Q: What does r²SCAN give for Ba5Nb4O15 (P-3m1)?
A: The splitting of the top two valence bands is 0.00 eV.

Task: estimate the r²SCAN+rVV10 result for Tl3Y2BiSe6 (C2/m).
Answer: splitting of the top two valence bands 1.06 eV

Q: What does r²SCAN give for CsScF4 (Cmcm)?
A: The splitting of the top two valence bands is 0.00 eV.

Task: estimate the r²SCAN+rVV10 result for YCuSnTe3 (Pnma).
Answer: splitting of the top two valence bands 0.01 eV